First-principles data

formula	system	method	remark	CQ(⁷⁵As) [MHz]	atomic spin population (Voronoi partitioning) [electrons]
ZB GaAs	defect pair of a gallium-on-arsenic antisite and silicon replacing arsenic, charge 0, spin 1/2, about C1 symmetry, nucleus: As with 4 Ga at 2.45 to 2.47 Å, 4.01 Å from the atom with the most spin	r2SCAN on HSE06 geometries	sensitive to the k-mesh	-27.7	0.062